Crystal & Space group & Case & Theory & Remark & Density of states N(E) averaged over approximately E$_{F}$ ± 0.2 eV [states/eV per atom] \\
\hline
Pd$_{2}$NiGe$_{4}$(11$\bar{2}$0) surface & R$\bar{3}$m & 5.8 Å thick film & HSE12s & doubtful & 0.286 \\